DFT results

TASK on r2SCAN+rVV10 geometries predicts that Nb-doped HfS2 (P3̅m1), 2.08% Nb_Hf, 3.1×10²⁰ cm⁻³ (bulk layered crystal, periodic array of neutral dopants, at the undoped r2SCAN+rVV10 lattice, site symmetry 2/m, no spin-orbit coupling) (remark: not checked against measurements; another form is close in energy, and other methods may prefer it) has a percentage contribution of niobium to the conduction band minimum (CBM) of 6.6 % and an exchange splitting of the conduction band minimum (minority minus majority spin) of -0.057 eV.